## SbAsO4 (space group I41/a, No. 88)
BEEF-vdW results
orientationally averaged effective hole mass (harmonic average): 1.089 m_e

## RbClF2 (space group R-3m, No. 166)
DFT (LDA) results
remark: doubtful
orientationally averaged effective hole mass (harmonic average): 3.623 m_e

## CsKH2I4 (space group I422, No. 97)
DFT (r2SCAN) results
remark: doubtful
orientationally averaged effective hole mass (harmonic average): 0.922 m_e

## Cd2Al2Se5 (space group P-3m1)
SCAN results
orientationally averaged effective hole mass (harmonic average): 0.713 m_e

## MgCd3SeTe3 (space group Pm)
DFT (r2SCAN) results
orientationally averaged effective hole mass (harmonic average): 0.275 m_e

## Na3IF2 (space group P-3m1, No. 164)
r²SCAN+rVV10 results
remark: doubtful
orientationally averaged effective hole mass (harmonic average): 0.539 m_e

## InGa4AlP6 (space group P3m1, No. 156)
DFT-PBEsol results
orientationally averaged effective hole mass (harmonic average): 0.326 m_e
Hill shear modulus: 45.95 GPa
Young's modulus (Voigt–Reuss–Hill average): 115.9 GPa
elastic stiffness constant C11: 147.1 GPa
elastic stiffness constant C12: 52.99 GPa

## Mg3Ge2CN6 (space group C2/m, No. 12)
DFT (LDA) results
orientationally averaged effective hole mass (harmonic average): 0.945 m_e
largest normal-mode wavenumber at the simulation cell's Brillouin-zone center: 2019 cm⁻¹